Computed values

tetragonal ScPt6Sn [P4/mmm] by r²SCAN → mean Bader charge (Sc) 1.73 e, mean Bader charge (Pt) -0.49 e, mean Bader charge (Sn) 1.22 e
monoclinic CsInSb [C2/m] by r2SCAN+rVV10 → mean Bader charge (Cs) 0.69 e, mean Bader charge (In) 0.23 e, mean Bader charge (Sb) -0.92 e